Simulation summary

Formula & Case & Theory & Remark & Initial-state O 1s core-level binding energy shift relative to the O average in the defect-free film [eV] & O 1s binding energy shift without final-state effects, relative to the same atom in the absence of the defect [eV] \\
\hline
amorphous InGaZnO4 (cooled at 3 K/ps) & O atom (bonded to 2 In and 1 Ga; 3.09 Å from the defect) at an O vacancy holding one H (charge +1; as H on metal; the missing O was bonded to 3 Ga; nearest metals Ga at 1.6 Å, Ga at 2.1 Å, Ga at 2.7 Å, Ga at 2.8 Å and In at 3.3 Å) & r²SCAN & not checked against measurements; a learned potential made the glass; includes a lasting rearrangement of the glass; without the cell's charged background, about 0.2 eV higher per unit of positive charge; with the core hole its sign may differ & -0.81 & 0.05 \\